Simulation summary

formula; case; theory; remark; change in the ferromagnetic slab's spin moment on coating [μB per molecule]
bare Co(0001); ordered monolayer of the alcohol C18H38O (R-OH → RO* + ½ H2, R = octadecyl), 5.44 molecules per nm², 2 per cell; optB88-vdW on rev-vdW-DF2 geometries; "not checked against measurements; uncertain by about 0.2 μB"; -0.1
clean Ni(111) single-crystal surface; ordered monolayer of the amine C18H39N (R-NH2 → RNH2*, R = octadecyl), molecular coverage 3.85 nm⁻², 1 per periodic cell; BEEF-vdW on rev-vdW-DF2 geometries; "not checked against measurements; uncertain by about 0.2 μB"; -0.2